Calculated properties

Ga4Te3Se (space group P3m1) / PBE+D3(BJ) / calculated maximum gap around the Fermi energy: 0.258 eV / calculated occupied-unoccupied gap: 0.258 eV
Pb$_5$S$_3$Se$_2$ (space group R$\bar{3}$m, no. 166), (11$\bar{2}$0) face, 4.2 Å thick film / PBEsol / mean nearest-neighbor separation: 2.732 Å / film thickness (nucleus to nucleus): 2.069 Å / shortest interatomic distance: 2.694 Å
TiCu (space group P-6m2), (11-20) surface, 8.1 Å film / BLYP (remark: doubtful: it includes the strain energy of another functional's geometry) / surface energy γ: 1.3 J/m^2
Ti$_2$Pt$_2$GeSi (space group R3m, no. 160) / PBEsol / elastic-constant Debye temperature T$_D$: 347.6 K
Pb2MoWO8 (space group I-4) / PBEsol / formation energy per atom: -1.9 eV per atom
RuNiAl$_6$ (space group P$\bar{6}$m2, no. 187) / PBE / density of states N(E) averaged over approximately E$_F$ ± 0.4 eV: 0.300 states/eV per atom
GeSi$_2$ (space group Cm, no. 8), point defect V$_{Si}^{0}$ (site 3 of 8), supercell size: 36 atoms, chemical potential limit: Ge-rich / MACE-MPA-0 (machine-learned potential) / defect formation enthalpy ΔH$_f$: 2.7 eV
wurtzite ZnSe (space group P63mc), (10-10) surface, 6.9 Å film / LDA / electron affinity: 4.1 eV [measured: ZnSe (F-43m): electron affinity 3.9 eV]